Q: What does r²SCAN give for the complex formed by a beryllium-on-silicon substitution and a scandium-on-silicon substitution in 4H-carborundum (P6_3mc, No. 186) (ground-state configuration in each charge state) (remark: not checked against measurements)?
A: The relaxation volume (charge 0) is 6.8 Å³, the slope of the formation energy with tensile biaxial strain in the (001) plane (charge 0) is -149 meV/%, the slope of the formation energy with tensile strain under uniaxial stress along [100] (charge 0, minimum over orientations) is -133 meV/% and the slope of the formation energy with tensile strain under uniaxial stress along [100] (charge 0, maximum over orientations) is 80 meV/%.

Q: What does LDA give for perovskite SrHfO3 with 1 Bi and 1 Li both substituting for Sr per 8 formula units (most stable configuration found, fully relaxed, Pm symmetry, pseudocubic a ≤ b ≤ c, clamped single-domain values at 0 K) (remark: the same calculation in r2SCAN+rVV10 missed its lab check; a very soft mode makes the permittivity uncertain along one axis; the cell is polar, so this may be a frozen ferroelectric's response)?
A: The mean static permittivity is 57.1, the static permittivity along a is 50.9, the static permittivity along b is 27.4 and the static permittivity along c is 93.0.

Task: estimate the HSE06 + one-dimensional multiphonon theory result for Hg on Ti's site in tetragonal SrTiO3 (I4/mcm) (net spin 1 μB at charge -1 and 0 μB at charge -2) (remark: one charge is never the lowest (negative U); the carrier changes its orbital on the way; depends on the cell's size; may include a distortion of the host itself; such values missed their lab check badly, and real capture can be far faster).
Answer: direct multiphonon capture cross-section at 300 K (electron capture at charge -1) 1.1e-19 cm², direct multiphonon capture cross-section at 150 K (electron capture at charge -1) 1.4e-20 cm², direct multiphonon capture cross-section at 450 K (electron capture at charge -1) 5.8e-19 cm², direct multiphonon capture coefficient at 300 K (electron capture at charge -1) 1.3e-12 cm³/s and activation energy of the capture cross-section near 300 K (electron capture at charge -1) 0.10 eV

Task: estimate the r²SCAN+rVV10//rev-vdW-DF2 result for Pt(CH3C(O)CHC(CH2)O)(acac)(ads) → Pt(acac)(ads) + CH3C(O)CHC(CH2)O(ads) on Pt(111) (acac: acetylacetonate) (remark: this method puts whole depositions too far uphill).
Answer: reaction energy (each species adsorbed separately) 0.66 eV

Task: estimate the RPBE on r²SCAN geometries result for a rhenium interstitial defect in molybdenum monocarbide (P-6m2, No. 187) (remark: not checked against measurements; it pushes an atom of Mo off its site).
Answer: solution energy (against bulk Re) 8.87 eV

Q: What does ωB97M-V//ωB97X-D3(BJ) give for the vapor-phase conversion of HfF4 and SiCl(CH3)3 into HfClF3 and SiF(CH3)3 by exchange of ligands (remark: not checked against measurements)?
A: The reaction enthalpy at 298 K is -17.6 kJ/mol, the Gibbs energy of reaction at 100 °C and 1 bar is -22.2 kJ/mol, the Gibbs energy of reaction at 200 °C and 1 bar is -23.3 kJ/mol, the Gibbs energy of reaction at 300 °C and 1 bar is -24.2 kJ/mol and the Gibbs energy of reaction at 400 °C and 1 bar is -25.2 kJ/mol.

Q: What does transition-state theory on r²SCAN+rVV10 with rev-vdW-DF2's prefactor give for an adsorbed Na monomer on the clean (001) surface of beta-Mo2N (remark: this method missed its lab check on barriers; the slab's magnetism may be an artefact)?
A: The rate per path of hopping in the easiest direction (25 °C) is 9.9e+09 s⁻¹, the rate per path of hopping in the easiest direction (100 °C) is 2.9e+10 s⁻¹ and the rate per path of hopping in the easiest direction (250 °C) is 9.8e+10 s⁻¹.

Q: What does TASK on r²SCAN geometries give for GaSb (F-43m) with a substitutional silicon concentration of 1.1×10²¹ cm⁻³ (6.25% of the antimony sublattice) (neutral dopant repeated periodically, cell clamped at the dopant-free r2SCAN+rVV10 lattice, SO coupling ignored) (remark: not checked against measurements)?
A: The computed band gap of the undoped host is 0.889 eV.